Calculated properties

1. CsBrF2 (R-3m): DFT (PBEsol) elastic stiffness c13 13.50 GPa, elastic stiffness c33 44.49 GPa, elastic stiffness c44 10.14 GPa, Poisson's ratio (Voigt–Reuss–Hill average) 0.311, isotropic aggregate V$_P$ 2.476 km s⁻¹, polycrystalline transverse sound velocity 1.298 km s⁻¹
2. WAs (P4/nmm): DFT (PBEsol) elastic stiffness c13 123.0 GPa, elastic stiffness c33 281.9 GPa, elastic stiffness c44 82.38 GPa, Poisson's ratio (Voigt–Reuss–Hill average) 0.270, isotropic aggregate V$_P$ 5.035 km s⁻¹, polycrystalline transverse sound velocity 2.828 km s⁻¹
3. HfZr$_2$Pd (P4/mmm): DFT (PBEsol) elastic stiffness c13 111.7 GPa, elastic stiffness c33 139.8 GPa, elastic stiffness c44 76.81 GPa, Drude plasma energy ħω_p averaged over directions 4.218 eV, intraband plasma energy for polarisation parallel to the basal plane 4.388 eV, ρ$_{0λ}$ averaged over transport directions 11.82 10⁻¹⁶ Ω m²
4. GaB$_2$N$_2$P (I-4m2): DFT (PBEsol) elastic stiffness c13 135.3 GPa, elastic stiffness c33 415.0 GPa, elastic stiffness c44 195.8 GPa, Poisson's ratio (Voigt–Reuss–Hill average) 0.195, estimated Vickers hardness (empirical correlation) 24.74 GPa, isotropic aggregate V$_P$ 9.957 km s⁻¹